Computed values

- rhombohedral calcium bismuth hafnium oxide CaBi₂HfO₆ in R3, rhombohedral: HSE06 cell volume per atom 15.1 Å3/atom